First-principles data

At the r2SCAN+rVV10 level, the reaction Si-O + HBr → Si-Br + H-O of one molecule with one Si-O bond in Si$_{32}$C$_{16}$O$_{48}$H$_{32}$ model of organosilicate glass (SiCOH) in which one bridge in four is CH$_2$ (one bond chosen as representative, 1.6 Å long, coordination 4 O at the attacked Si and 2 Si at the leaving O, angle at that O 158°) (remark: the glass is a bond-switching model) shows a zero-point correction to the energy of the molecule beside the bond before it reacts (relative to the free gas and the empty glass) of 0.05 eV.
At the r2SCAN + Kubo-Greenwood on PBEsol geometries level, random substitution of silicon by nickel in Ni$_2$Si (space group Pnma) (3.1 defects per 100 lattice sites, i.e. 9% of the Si sublattice, static lattice, directionally averaged) (remark: not checked against measurements) shows a residual resistivity of 61.4 μΩ cm and a residual resistivity per defect concentration of 20 μΩ cm per % of sites.